r²SCAN gives W2FeB2 (Immm) an incompressibility of 319 GPa.

r2SCAN+rVV10 gives C16H30CrO4P2 (P-1, #2) an electron effective mass me* at 10° from a of 6.7 m_0 and a conduction-band effective mass at 8° to the b direction of 20 m_0.